baddeleyite-type HfO$_2$, Sc substituting for Hf complexed with N substituting for O by HSE06 (remark: N_O–Sc_Hf(+3) has rearranged away from the named sites) → transition level above valence band (+3/+2) 1.50 eV, transition level below conduction band (+3/+2) 4.19 eV
(100) Cu$_2$PSe$_4$ surface [I-42m, tetragonal], outermost layer 2 Se, subsurface Cu$_2$P by r²SCAN → outer atoms move out from slab middle (Se) 0.07 Å
(101) Hf$_2$NbSb surface [P4/mmm, tetragonal], outermost layer a half-occupied layer of Nb, subsurface Hf by r²SCAN → tensile surface stress averaged over directions 0.9 N/m
Ba$_2$BiSbO$_6$ [C2/m, monoclinic], Sm substituting for Bi, at the defect's most favorable μ limit by r2SCAN with HSE06 band edges → formation energy with Fermi level in mid gap 0.08 eV
Ag$_2$Zn$_3$F$_8$ [C2/m, monoclinic], Ag monovacancy by HSE06 (remark: further charges may be stable) → transition level above valence band (0/-1) 0.64 eV, transition level below conduction band (0/-1) 2.96 eV
(131) Ti$_3$Rh$_2$Pt surface [Cmmm, orthorhombic], outermost layer Ti$_3$Rh$_2$Pt, subsurface Ti$_3$Rh$_2$Pt by r²SCAN → surface energy 1.78 J/m²
Ti$_2$O(PO$_4$)$_2$ [P-1, triclinic], Ga substituting for Ti, Wyck. 2i, x/a = 0.14, y/b = 0.38, z/c = 0.31 by r2SCAN with HSE06 band edges (remark: further charges may be stable) → emission width at 300 K (electron capture at charge 0) 0.85 eV
ordered Ga$_{0.25}$Al$_{0.75}$As [P-43m, cubic], Mg substituting for Ga, at the defect's most favorable μ limit by r2SCAN with HSE06 band edges → formation energy with Fermi level at valence band top (charge 0) 1.23 eV, formation energy with Fermi level at valence band top (charge -1) 1.30 eV
BaAgSeF [P4/nmm], neutral F vacancy, F-rich by r²SCAN → unrelaxed formation energy 6.54 eV, change of net moment 0.9 μB
HfAs$_2$O$_7$ [P2$_1$/c, monoclinic], Co substituting for Hf by r2SCAN with HSE06 band edges (remark: further charges may be stable) → emission width at 300 K (electron capture at charge 0) 0.62 eV
Y$_{0.267}$Al$_{3.733}$C$_3$ [R-3m, rhombohedral], random alloy by HSE06 (remark: The semilocal gap was 0.06 eV narrower at other k-points than at the end members' valleys, so the gap is too wide by about that) → computed band gap 1.83 eV
Ba$_2$ZrS$_4$ [I4/mmm, tetragonal], Al substituting for Zr, at the defect's most favorable μ limit by r2SCAN+rVV10 with HSE06 band edges (remark: The perfect crystal gains by a distortion that a defect or a carrier set off in another calculation, so it is probably unstable at 0 K, and these numbers are for the undistorted form) → formation energy with Fermi level in mid gap 1.18 eV